Computed values

SiO2/GaN(1-100) interface, Ga atom (bonded to 3 N at 1.93 to 1.96 Å; 1.9 Å from the defect's centre; 4.4 Å into the GaN from the interface) (the lower in binding energy of 2 such) at an N vacancy (charge +1; 3.4 Å into the GaN from the interface) in a stack | PBEsol ΔSCF on HSE06 geometries (remark: atoms' shifts narrowly missed their lab check; one small model of the interface) | Ga 2p XPS peak shift towards higher binding energy from the mean peak position inside defect-free GaN: 0.48 eV | initial-state contribution to the Ga 2p core-level shift relative to the mean line position inside defect-free GaN: 0.87 eV | contribution of final-state effects to the gallium 2p XPS peak shift from the mean position inside the GaN without the defect: -0.39 eV
amorphous In-Ga-Zn-O (In:Ga:Zn = 4:2:3), Ga atom (with a share of the trapped electrons; neighbours O at 1.84, 1.90 and 2.02 Å; nearest metal Zn at 2.50 Å; 1.49 Å from the defect) at an O vacancy (charge 0; the missing O was bonded to 1 In, 1 Ga and 2 Zn; nearest metals Ga at 1.5 Å, Zn at 1.7 Å, Zn at 2.1 Å, In at 2.4 Å and Zn at 3.4 Å) | LAK ΔSCF on r2SCAN geometries (remark: not checked against measurements; a learned potential made the glass) | Ga 2p binding energy relative to the average for gallium in the defect-free film: -0.47 eV
gallium(III) nitride (GaN), As(N)-Cd(Ga), charge +1, atom: Ga with 3 N at 1.91 to 1.95 Å and 1 As at 2.30 Å, 2.3 Å from the defect | PBEsol ΔSCF on r2SCAN geometries (remark: such values missed their lab check, which had only other elements; less sure, as charge may have moved towards the hole) | Ga 2p binding energy shift with respect to the pristine bulk: 0.43 eV
alpha-Al2O3 [R-3c], Ga on Al's site next to Zr on Al's site, charge +1, atom: Ga with 6 O at 1.88 to 2.10 Å, part of the defect | r2SCAN ΔSCF (remark: such values missed their lab check, which had only other elements) | Ga 2p core-level shift with respect to Ga_Al in the 0 charge state: 0.53 eV | initial-state term of ΔEB(Ga 2p) (reference: Ga on the Al site, defect charge 0): 0.58 eV | core-hole screening contribution to the Ga 2p binding-energy shift with respect to substitutional Ga_Al with charge 0: -0.05 eV
amorphous Ga-Zn oxide (Ga:Zn = 5:1), Ga atom (with a share of the trapped electrons; neighbours O at 1.86, 1.88 and 1.90 Å; nearest metal Ga at 2.43 Å; 1.55 Å from the defect) at an O vacancy holding one H (charge -1; as H on metal; the missing O was bonded to 3 Ga; nearest metals Ga at 1.5 Å, Ga at 1.5 Å, Ga at 1.8 Å, Ga at 3.3 Å and Ga at 3.5 Å) | HSE06 ΔSCF on r2SCAN geometries (remark: not checked against measurements; a learned potential made the glass; metals trap two of the electrons; without the cell's charged background, about 0.2 eV higher per unit of positive charge) | Ga 2p binding energy relative to the average for gallium in the defect-free film: -0.32 eV
amorphous Ga-Zn-O with Ga:Zn = 1:1, metal with a share of the trapped electrons at interstitial H (charge -1; with two electrons trapped on metals) | LAK ΔSCF on r2SCAN geometries (remark: not checked against measurements; a learned potential made the glass; without the cell's charged background, about 0.2 eV higher per unit of positive charge; some sites may ionize in a larger cell; most sites include a lasting rearrangement of the glass) | Ga 2p BE shift vs. the defect-free film's Ga mean (average of 38 Ga sites): -0.53 eV | lowest shift in Ga 2p core-electron binding energy (ΔCEBE) among 38 gallium sites, measured from the gallium mean in the defect-free film: -1.10 eV | Ga 2p core-level binding energy shift relative to the Ga average in the defect-free film (maximum over 38 sites where the atom is Ga): 0.11 eV | Zn 2p BE shift vs. the defect-free film's Zn mean (average of 27 Zn sites): -0.14 eV | lowest shift in Zn 2p core-electron binding energy (ΔCEBE) among 27 zinc sites, measured from the zinc mean in the defect-free film: -0.80 eV | Zn 2p core-level binding energy shift relative to the Zn average in the defect-free film (maximum over 27 sites where the atom is Zn): 0.68 eV
amorphous InGaZnO4 of low density (4.75 g/cm³), nearest metal to an H on metal at an O vacancy holding one H (charge +1) | r2SCAN ΔSCF (remark: not checked against measurements; a learned potential made the glass; without the cell's charged background, about 0.2 eV higher per unit of positive charge; some sites include a lasting rearrangement of the glass) | Ga 2p BE shift vs. the defect-free film's Ga mean (average of 13 Ga sites): 0.33 eV | lowest shift in Ga 2p core-electron binding energy (ΔCEBE) among 13 gallium sites, measured from the gallium mean in the defect-free film: -0.10 eV | Ga 2p core-level binding energy shift relative to the Ga average in the defect-free film (maximum over 13 sites where the atom is Ga): 0.93 eV
amorphous In-Ga-Zn-O (In:Ga:Zn = 4:1:1), nearest metal to an H on metal at an O vacancy holding one H (charge +1) | LAK ΔSCF on r2SCAN geometries (remark: not checked against measurements; a learned potential made the glass; without the cell's charged background, about 0.2 eV higher per unit of positive charge) | Ga 2p BE shift vs. the defect-free film's Ga mean (average of 6 Ga sites): 0.15 eV | lowest shift in Ga 2p core-electron binding energy (ΔCEBE) among 6 gallium sites, measured from the gallium mean in the defect-free film: -0.03 eV | Ga 2p core-level binding energy shift relative to the Ga average in the defect-free film (maximum over 6 sites where the atom is Ga): 0.54 eV